Simulation summary

Experiment gives NiO (Fm-3m) an ordered moment of 2 μB (rock salt, for Ni). According to GGA-PBE, NiO (Fm-3m) (remark: not the ground state; doubtful) has a DOS within ~0.2 eV of EF of 0.707 states/eV per atom, a mean Fermi speed of 3.105 10⁵ m/s, a spin polarization P close to the Fermi level of -3.27 % and a maximum local spin moment of 1.318 Bohr magnetons.
According to LDA, cubic In3Au (Fm-3m) (cell parameters taken from In3Ga) has a DOS within ~0.2 eV of EF of 0.402 states/eV per atom.
According to rev-vdW-DF2, monoclinic TiPtSe4 (P2/m) has a DOS within ~0.2 eV of EF of 0.336 states/eV per atom.
According to WC, tetragonal Fe2Ni (I4/mmm) (relaxed from I4/mmm) has a DOS within ~0.2 eV of EF of 0.765 states/eV per atom, a mean Fermi speed of 3.737 10⁵ m/s, a spin polarization P close to the Fermi level of -34.24 % and a maximum local spin moment of 2.513 Bohr magnetons.
According to GGA-PBEsol, orthorhombic BAlNSb (Pmm2) has a DOS within ~0.2 eV of EF of 0.284 states/eV per atom.
At the GGA-PBEsol level, tetragonal BaPd2P2 (P4/mmm) (remark: doubtful) shows a DOS within ~0.2 eV of EF of 0.374 states/eV per atom.
At the GGA-PBE level, trigonal HfMoN2 (P-3m1) (-1% (10-10) biaxial strain) shows a DOS within ~0.2 eV of EF of 0.293 states/eV per atom, an energy difference ΔE with respect to the unstrained lattice of 4.515 meV atom⁻¹ and a direction-averaged in-plane stress σip (positive for tension) of -6.539 GPa.
At the LAK level, Al3Zn (Pm-3m) shows a DOS within ~0.2 eV of EF of 0.337 states/eV per atom and a mean Fermi speed of 15.31 10⁵ m/s.
At the WC level, orthorhombic Co2C (Pnnm) shows a DOS within ~0.2 eV of EF of 0.930 states/eV per atom.
According to LDA, GeSn2C2 (R3m) has a DOS within ~0.2 eV of EF of 0.283 states/eV per atom.
At the revTPSS level, tetragonal TiAl (P4/mmm) (cell parameters taken from MnAl) shows a DOS within ~0.2 eV of EF of 0.781 states/eV per atom and a mean Fermi speed of 4.068 10⁵ m/s.
At the vdW-DF-C09 level, Ge2Pb3C3Sn2 (P3m1) shows a DOS within ~0.2 eV of EF of 0.239 states/eV per atom.
According to rSCAN, rock-salt CdTe (Fm-3m) (-4.5% biaxial strain in the (001) plane, other dimensions held) has a DOS within ~0.2 eV of EF of 0.308 states/eV per atom, a mean Fermi speed of 5.807 10⁵ m/s, an energy difference ΔE with respect to the unstrained lattice of 52.75 meV atom⁻¹ and a direction-averaged in-plane stress σip (positive for tension) of -7.642 GPa.
According to RPBE, C3Si5 (Pmm2) has a DOS within ~0.2 eV of EF of 0.234 states/eV per atom.
According to GGA-PBEsol, tetragonal TiMoRu3Co3 (P-4m2) has a DOS within ~0.2 eV of EF of 1.037 states/eV per atom.
According to WC, tetragonal Y2RhZn (P4/mmm) (-1.5% (001) biaxial strain) has a DOS within ~0.2 eV of EF of 0.682 states/eV per atom, an energy difference ΔE with respect to the unstrained lattice of 3.724 meV atom⁻¹ and a direction-averaged in-plane stress σip (positive for tension) of -1.845 GPa.